## initially clean m-WO$_3$(001) after O → 2 Cl exchange at 1.8 O sites per nm², in-plane supercell area: 1.08 nm2
r2SCAN+rVV10 results
remark: from a provisional projection
⟨ICOHP⟩ of intact W–O back bonds, before modification, surface W sites taking up 1 added Cl: -6.62 eV
mean ICOHP of the intact W–O back bonds after modification, for surface W bonded to 1 added Cl: -6.81 eV

## initially bare tetragonal SrTiO3(001), SrO-ended, after replacing 2.5 O per nm² by S, in-plane supercell area: 1.21 nm2
r2SCAN+rVV10 results
remark: from a provisional projection
⟨ICOHP⟩ of intact Ti–O back bonds, before modification, surface Ti sites taking up 1 added S: -4.44 eV
mean ICOHP of the intact Ti–O back bonds after modification, for surface Ti bonded to 1 added S: -4.94 eV

## anatase TiO$_2$(001) with 7.0 HF per nm² adsorbed on the clean surface, in-plane supercell area: 1.28 nm2
r2SCAN+rVV10 results
remark: a rebuilt layer, which a real surface needn't reach; from a provisional projection; the starting surface has a lower form
⟨ICOHP⟩ of intact Ti–O back bonds, before modification, surface Ti sites taking up 1 added F: -4.40 eV
mean ICOHP of the intact Ti–O back bonds after modification, for surface Ti bonded to 1 added F: -4.68 eV